At the MS0 level, rhombohedral Na2TlInF6 (space group R3) (sheared by +4.5% between the [0001] and [11-20] axes) shows a calculated band gap of 4.33 eV. According to DFT-r2SCAN, monoclinic Ba4AsSe2Br (space group P2/m) (fixed Ba4AsSe2Cl cell) has a calculated band gap of 0.71 eV.